Calculated properties

Formula & Space group & Case & Functional & Remark & Result \\
\hline
β-PbF$_{2}$ (111) surface & - & reaction Pb* + 2 F* + Hhfac(g) → Pb vacancy + PbF(hfac)(g) + HF(g) at a top Pb atom (originally bonded to 7 F), in-plane supercell area: 1.35 nm2 & ωB97M-V//r2SCAN+rVV10 & r2SCAN+rVV10 missed its lab check on which materials etch; the vacancy's form may be peculiar to r2SCAN+rVV10 & overall reaction energy, normalized per atom removed 2.37 eV \\
clean α-Al$_{2}$O$_{3}$(0001) surface & - & surface Al atom (bonded to 3 O, and to O of the adsorbate; 0.5 Å above the adsorbate-free surface's top heavy atom) beside intact adsorbed CO2, adsorption density 0.73 nm⁻² & r2SCAN+rVV10 & - & shortest Al-O bond distance 1.70 Å; longest Al–O bond length 1.89 Å; length of the Al-O bond to the adsorbed species 1.87 Å \\
amorphous mixed oxide of indium, gallium and zinc in the atomic proportions 1:1:2 & - & In atom (bonded to 6 O; 2.87 Å from the defect) at interstitial H (charge +1; as a hydroxyl; nearest metals Zn at 2.3 Å, Zn at 2.5 Å, Ga at 2.5 Å, In at 2.9 Å and Ga at 3.0 Å) & r2SCAN meta-GGA & such values missed their lab check, which had only other elements; a learned potential made the glass & ¹¹⁵In C_Q -256 MHz; electric-field-gradient (EFG) asymmetry η 0.83 \\
V_O defect in amorphous In$_{2}$O$_{3}$ & - & 180-atom model no. 4, E$_{F}$ = E$_{CBM}$, chemical potential from ½O$_{2}$ & HSE06 hybrid DFT & a learned potential made the glass; not checked against measurements; the highest saddle's energy is only estimated & sum of the lowest formation energy and the long-range migration barrier, charge +2 2.06 eV \\
the aqueous conversion of [Bi(SO4)(H2O)6]⁺ (capped trigonal prismatic, singlet, ligand bound by 1 sulfuryl O) to [Bi(SO4)(H2O)7]⁺ (dodecahedral, singlet, ligand bound by 1 sulfuryl O) & - & balanced by liquid water; ligand, in any protonation state: sulfate & ωB97M-V/SMD//B3LYP-D4 with 12 explicit outer waters and a learned potential's vibrations & not checked against measurements; unsure by about 10 kJ/mol & standard ΔG at 25 °C 1.0 kJ mol⁻¹ \\
amorphous Si$_{4}$O$_{5}$N$_{2}$ network & - & reaction Si-O + NH3 → Si-NH2 + H-O of one molecule with one Si-O bond, one bond selected for low TS and product energies, r = 1.67 Å, CN(attacked Si) = 3 O + 1 N, CN(leaving O) = 2 Si, angle at the leaving atom 91° & r2SCAN+rVV10 & barely checked against measurements; a learned potential made the glass; probably about 0.2 eV too low, to judge by coupled cluster on molecules; the highest of 2 saddles & ΔE‡ (relative to the separated gas molecule and glass) 0.31 eV \\
a-HfO$_{2}$ (6.7 OH/nm²) & - & (cyclopentadienyl)tris(dimethylamido)hafnium adsorbed on a full inhibitor layer of butanoic acid (bound by nPrCOOH + OH* → C4H7O2* + H2O; 5.0 per nm²), 1.19 nm² periodic slab model & HSE06-D3(BJ)//r2SCAN+rVV10 & not checked against measurements; one patch of a glass that a learned potential made & molecular adsorption energy (negative if bound) -0.77 eV \\
gaseous LaBr2(NH2) & - & name: amidodibromolanthanum & ωB97M-V//ωB97X-D3(BJ) & - & contribution of lanthanum 6s atomic orbitals to the molecular orbital holding the excess electron in the relaxed anion 45 %; contribution of lanthanum 5d atomic orbitals to the molecular orbital holding the excess electron in the relaxed anion 37 %; fraction of the relaxed anion's excess-electron orbital outside the occupied free-atom shells 16 %; √⟨r²⟩ of the excess-electron orbital at the anion's equilibrium structure 2.5 Å \\
aluminum nitride & - & nitrogen-on-aluminum antisite, charge +1, spin 1/2, about Cs symmetry, nucleus: Al with 4 N at 1.86 to 1.98 Å, 2.85 Å from the atom with the most spin, mean of 2 alike & HSE06 hybrid DFT & - & quadrupole coupling constant C$_{Q}$(²⁷Al) 7.96 MHz; EFG asymmetry (V$_{xx}$ − V$_{yy}$)/V$_{zz}$ 0.55; site spin magnetisation (Voronoi-cell integration) 0.007 electrons; spin-up minus spin-down s occupation in the atom's PAW sphere 0.001 electrons; net p-electron spin within the atom's projector augmented-wave sphere 0.002 electrons; N$_{d}$↑ − N$_{d}$↓ in the atom's PAW sphere 0.001 electrons \\
five-coordinate site of α-AlF$_{3}$(01$\bar{1}$2) & - & reaction Al* + 3 F* + 2 SiCl4(g) → Al vacancy + AlFCl2(g) + 2 SiFCl3(g) at a top Al atom (originally bonded to 5 F), in-plane supercell area: 1.92 nm2 & HSE06-D3(BJ)//r2SCAN+rVV10 & r2SCAN+rVV10 missed its lab check on which materials etch & overall reaction energy, normalized per atom removed 4.67 eV \\
gas-phase dissociative ionization e⁻ + AsH2Ph → AsHPh + H⁺ + 2 e⁻ & - & - & r2SCAN-D4//ωB97X-D3(BJ) & not checked against measurements & thermodynamic energy threshold E$_{thr}$ at 0 K 16.45 eV \\
electron-induced ion-pair dissociation of gaseous CuCl(N$_{2}$) into N$_{2}$⁺ and CuCl⁻ & - & - & ωB97M-V//ωB97X-D3(BJ) & not checked against measurements & thermodynamic energy threshold E$_{thr}$ at 0 K 15.62 eV \\
2H-WSe2 & P63/mmc & P on Se's site next to interstitial H, 2H polytype, at the measured lattice, charge 0, C3v symmetry, atom: the defect's H, with 1 P as neighbours & r2SCAN meta-GGA & - & Einstein frequency along the stiffest axis (all other atoms fixed) 2407 cm^-1; middle principal Einstein frequency of the atom with the rest of the lattice held fixed 628 cm^-1; lowest principal Einstein frequency of the atom with the rest of the lattice held fixed 624 cm^-1 \\
Tl solute atom at the [001] symmetric tilt Σ5 (310) grain boundary in face-centred cubic Au & - & substitutional at an Au site 1.3 Å from the GB plane, one solute per 0.54 nm² & r2SCAN meta-GGA & this method missed its lab check & E$_{seg}$ relative to a substitutional site in bulk Au (negative if bound) -0.52 eV \\
Si$_{2}$(ads) on Ru(10$\bar{1}$5) & - & - & RPBE//rev-vdW-DF2 & the same calculation in rev-vdW-DF2 missed its lab check; an adsorbate's atoms are at most weakly bonded to each other & E$_{f}$ (vs. SiH$_{4}$(g), H$_{2}$(g)) -3.67 eV \\
aqueous etching reaction in which HF acts with HCl to split the Si–N bond of Si(OH)$_{3}$-NHSiH$_{3}$ (a model cluster for Si3N4) & - & 3 additional explicit water molecules, 1 M preassociated etchant, associative pathway & ωB97M-V/C-PCM//B3LYP-D4 & this method missed its lab check & complexation free energy at 25 °C (reactant complex minus separated reactants) -0.5 kJ mol⁻¹; G(TS1) − G(separated reactants) for Si–F bond formation with H transfer at 25 °C 16.9 kJ mol⁻¹; ΔG(INT) vs. separated reactants (adduct, 25 °C) -23.6 kJ mol⁻¹; Gibbs energy at 25 °C of the second transition state, where the silicon–nitrogen bond breaks, referenced to infinitely separated reactants -3.4 kJ mol⁻¹; product-complex free energy at 25 °C, referenced to the free reactants -87.6 kJ mol⁻¹ \\
cubic iron monoaluminide & No. 221 & [001](110) slip & LDA on r2SCAN geometries & not checked against measurements & γ$_{us}$ (normal relaxation only) 1638 mJ/m² \\
electron-induced dipolar dissociation of gaseous HCNH into H⁻ and HNC⁺ & - & parent molecule: iminomethyl radical & CCSD(T)//ωB97X-D3(BJ) & not checked against measurements & thermodynamic energy threshold E$_{thr}$ at 0 K 12.64 eV \\
cubic tantalum & No. 229 & relaxed [111] tensile loading at a fixed hydrostatic pressure of 4 GPa, with the pressurized crystal as the stress and strain reference & RPBE & - & true stress at 1% tensile strain 2.03 GPa; true stress at 2.5% tensile strain 4.98 GPa; true stress at 5% tensile strain 9.29 GPa; true stress at 7.5% tensile strain 12.0 GPa; true stress at 8.8% tensile strain 12.4 GPa; true stress at 9.4% tensile strain 12.4 GPa \\
SrHfO$_{3}$ perovskite & - & (110) film, +2% biaxial epitaxial strain, Pnma, a$_{pc}$ ≤ b$_{pc}$ & PBEsol on r2SCAN+rVV10 geometries & not checked against measurements & a-axis Born effective charge averaged over the Sr atoms 2.51 e; mean Born effective charge Z*$_{bb}$ of Sr 2.51 e; mean Born effective charge Z*$_{cc}$ of Sr 2.50 e; a-axis Born effective charge averaged over the Hf atoms 5.74 e; mean Born effective charge Z*$_{bb}$ of Hf 5.74 e; mean Born effective charge Z*$_{cc}$ of Hf 5.67 e \\
NO on an initially clean (100) surface of TiN & - & coverage 0.86 × 10¹⁴ cm⁻², molecular state & r2SCAN+rVV10 & - & E$_{def}$,surf 1.68 eV; ΔE$_{def}$ of the adsorbate 1.06 eV; E$_{int}$ between the deformed adsorbate and surface -4.86 eV; adsorption energy contribution from nonlocal vdW correlation -0.14 eV; change in zero-point vibrational energy on adsorption 0.05 eV; highest harmonic wavenumber of the adsorbate 1066 cm^-1 \\
the gas-phase dissociative ionization e⁻ + Sc(MeCp) → Sc⁺ + MeCp + 2 e⁻ & - & - & r2SCAN-D4//ωB97X-D3(BJ) & not checked against measurements; an electronic state is unsure & thermodynamic energy threshold E$_{thr}$ at 0 K 9.96 eV \\
CoSi$_{2}$ (fluorite, C1), Σ11 (113)[1$\bar{1}$0] symmetric tilt GB, Ru on Co site & - & substitutional at the most open Co site, one solute per 0.94 nm² & r2SCAN meta-GGA & not checked against measurements & solute binding energy relative to a substitutional site in bulk CoSi$_{2}$, negative if bound -1.47 eV \\
a-TiO$_{2}$ (4.1 OH/nm²) & - & reaction C5H7O2* + H* → Hacac at a full inhibitor layer of acetylacetone (enol) (bound by Hacac + OH* → C5H7O2* + H2O; 2.0 per nm²), 1.46 nm² periodic slab model & r2SCAN+rVV10 & one patch of a glass that a learned potential made & H–O separation at the saddle point for the bond that forms 1.26 Å; d$_{TS}$(O–H) of the bond cleaved in the reaction 1.14 Å; shorter of the two scissile oxygen–titanium bond distances at the transition state 1.92 Å; oxygen–titanium distance in the transition state for the longer of the two such bonds broken in the reaction 3.16 Å; lower limit of the transition-state imaginary frequency 153 cm^-1; ΔE$_{ZPE}$‡ -0.12 eV \\